When BCaCo<sub>2</sub>Ga<sub>2</sub> (space group P4/mmm, no. 123) is calculated with r²SCAN, the CIELAB lightness L* is 67, the CIE a* is 7, the b* (CIELAB color) is -2 and the CIELAB chroma is 8. We ran r²SCAN on Ga<sub>3</sub>RhSc<sub>3</sub>Si<sub>2</sub> (space group P-62m, no. 189) and found that its CIELAB lightness L* is 75, its CIE a* is 6, its b* (CIELAB color) is -5 and its CIELAB chroma is 8. When BaGa<sub>3</sub>Rh<sub>2</sub> (space group Cmcm, no. 63) is calculated with r²SCAN, the CIELAB lightness L* is 78, the CIE a* is 0.00, the b* (CIELAB color) is 6 and the CIELAB chroma is 6. When PdAu4In (space group C2/m) is calculated with r²SCAN, the CIELAB lightness L* is 81, the CIE a* is 5, the b* (CIELAB color) is 5 and the CIELAB chroma is 7. When SrIr6Si4 (space group P-6m2) is calculated with r²SCAN, the CIELAB lightness L* is 76, the CIE a* is 0.00, the b* (CIELAB color) is 3 and the CIELAB chroma is 3. We ran r²SCAN on Sr2Pt3ZnGe4 (space group P-4m2) and found that its CIELAB lightness L* is 78, its CIE a* is 5, its b* (CIELAB color) is 2 and its CIELAB chroma is 5. When Al<sub>5</sub>PdSr (space group P4/mmm, no. 123) is calculated with r²SCAN, the CIELAB lightness L* is 84, the CIE a* is -1, the b* (CIELAB color) is 3 and the CIELAB chroma is 3. We ran r²SCAN on Sc2NiSe (space group Cmcm) and found that its CIELAB lightness L* is 68, its CIE a* is 1, its b* (CIELAB color) is 2 and its CIELAB chroma is 2.